DFT results

r2SCAN predicts that the (110) facet of ZnNb₃ in Pm3̄n has a γ_surf of 2.27 J m-2.
r²SCAN+rVV10 gives the (112) facet of Al₂MgSe₄ in P4̄2m (remark: perhaps lowered by a distortion) a γ_surf of 0.59 J m-2.
r2SCAN gives the (010) facet of GaMg₂SbN₄ in Pmn2₁ a γ_surf of 1.33 J m-2.
r2SCAN predicts that the (010) facet of CuMn₃La₄Si₄B₁₂ in C222 has a γ_surf of 1.74 J m-2.
r²SCAN+rVV10 gives the (110) facet of CO in Pnma a γ_surf of 0.06 J m-2.
r²SCAN+D4 gives the (010) facet of TeO₂ in P2₁/m a γ_surf of 0.30 J m-2.
r2SCAN gives the (0001) facet of Be₁₂MgC₅N₂ in R3̄m a γ_surf of 1.55 J m-2.
r2SCAN gives the (112̄3) facet of AuZn₂TlO₄ in R3̄m a γ_surf of 0.94 J m-2.
r2SCAN gives the (111) facet of Pd₉Mn₇ in I4/mmm a γ_surf of 1.62 J m-2.
r²SCAN+rVV10 gives the (130) facet of Mn₂TeCl₂ in Ibam a γ_surf of 0.32 J m-2.
PBEsol predicts that the (100) facet of In₆RhFe in Pmn2₁ has a γ_surf of 1.07 J m-2.
r²SCAN+rVV10 gives the (101) surface of ZrNbFe4Sn2 in P4/mmm a γ_surf of 2.07 J m-2.
r2SCAN predicts that the (110) surface of Be2O(NO3)2 in Pa-3 has a γ_surf of 0.15 J m-2.
r2SCAN gives the (311̄) facet of Ti₃AlTbCa₃O₁₂ in Pc a γ_surf of 1.38 J m-2.
r2SCAN gives the (100) facet of Fe₄Nb₄TaP₄ in I4/m a γ_surf of 2.14 J m-2.
r2SCAN gives the (001) facet of Zr₂Mn₂Y₂CaNaO₁₂ in Cc (remark: may be polar) a γ_surf of 1.30 J m-2.